Calculated properties

r²SCAN+rVV10 predicts that undoped tetragonal ZrO2 (P42/nmc) with charge-uncompensated vacancies on 1.56% of O sites (clamped to the polar phase's (001) plane at -2% biaxial strain, in its own lowest orientation, Zr32O63 cell) has a mean Bader charge of Zr of 2.66 e and a mean Bader charge of O of -1.35 e.